* CH₃CH₂OH* dissociation to CH₂CH₂OH* + H* on F/Ru(0001) with 11.8 F atoms/nm², 1.02 nm² cell: RPBE//rev-vdW-DF2 (remark: the barrier may be too high, as the path starts above the reactants' lowest state) activation barrier from the adsorbed reactant 2.36 eV, reverse activation barrier from the separately adsorbed products 0.18 eV, energy of the transition state less that on the clean surface, both relative to the gas 0.94 eV
* surface step Rh(COD)* → Rh(cyclo[CH₂CH₂CHCHCH₂CHCHCH])* + H* on Rh(100), cod: 1,5-cyclooctadiene: RPBE//rev-vdW-DF2 activation barrier from the adsorbed reactant 1.28 eV
* *CCCH₂CH₂CHO → *CCCH₂CH₂CO + *H over Ir(100): optB88-vdW//rev-vdW-DF2 (remark: the same calculation in rev-vdW-DF2 missed its lab check) activation barrier from the adsorbed reactant 0.02 eV